- hydroxylated rutile SnO$_2$(110) with 4.7 terminal and 4.7 bridging OH groups per nm², reaction O-InMe(dmp)* + H2O → O-In(OH)(dmp)* + CH4 (co-reactant's ligand exchange; following O-H* + InMe2(dmp) → O-InMe(dmp)* + CH4; the grafted In is bonded to two OH of the surface; dmp = 3-dimethylaminopropyl), 1.29 nm² surface cell: r2SCAN+rVV10 (remark: sensitive to the slab's thickness) new In-O bond length in the product 2.06 angstrom